Calculated properties

crystal  space group  system  method  remark  calculated band gap Eg [eV]
SbTeSe3  #11  at 1.5 GPa  HSE06  -  0.00
CdNb2O6  #12  -3.6% biaxial strain in the (001) plane, other dimensions held  HSE06  -  4.69
SnW2S8  #164  -  MS1  -  0.00
ZrTiPd2Si2  P-4m2  -  rSCAN  -  0.84
Ba2IrZnO6  #225  -  HSE06  doubtful  1.50
Mo4Rh8Co3Ni  #8  +2% biaxial strain in the (010) plane  vdW-DF-C09  -  0.00
CsAg2AuS2  #15  on the lattice of RbAg2AuS2  MS-B86bl  -  1.90
AcCd2BiO6  #146  R3 order with 50% unlike pairs  r2SCAN  -  0.91
Sc2In2BN5  #160  -  HSE06  -  1.98
CaAuCdGe2  #119  -  TM  -  0.00
MgGa2Se2S2  #5  on the lattice of MgAl2Se2S2  DD-r2SCANH  -  3.11
FeCoSi  P63/mmc  -  PBEsol  -  0.00
BaAuN  C2/c  -  HSE06  -  0.72
NbTi2Te6  #12  -  HSE06  -  0.00
ZrSnS2Se2  #8  -  r2SCAN  -  0.25
PbNbF6  #225  -  PBEsol  -  0.00
C26H10N4  #2  at 8 GPa  EV93  -  0.41
La4SbP2S  #10  -  HSE06  -  0.00
Pt3SiGe4  #6  -  r2SCAN  -  0.00
Ba2UCdO6  Fm-3m  -  HSE06  -  3.66
CdZnO2  P3m1  -0.5% uniaxial strain along [1-100]  HSE06  -  1.28
Mg4Zn3O7  R-3m  -2% biaxial strain in the (0001) plane  LDA  -  2.38
AlOBr  Pmmn  -  HSE06+D3(BJ)  -  5.70
Fe3Pt2Pd  #123  spins 120° spiral  WC  -  0.00
IrCo2Ni2Al5  #160  -  HSE06  -  0.00
F  #166  at 8 GPa  DD-RSH-CAM  -  11.60
SnZn5Se2Te4  #156  -  HSE06  -  0.54
CaZrSiGeO7  #1  -0.8% biaxial strain in the (001) plane  HSE06  -  6.51
LiVBr4  #10  spins up-up-down  HSE06  doubtful  2.28
ordered Ga0.625Al0.375Bi  #38  on the lattice of Ga5Al3Sb8  r2SCAN  -  0.00
Ag8Zr  #139  -  PBEsol  -  0.00
ordered CdGe0.5Si0.5N2  #121  +3% biaxial strain in the (001) plane, other dimensions held  LDA  -  0.18